GeSSe [#9]
functional: PBEsol
energy relative to the I212121 ordering: -0.238 meV atom⁻¹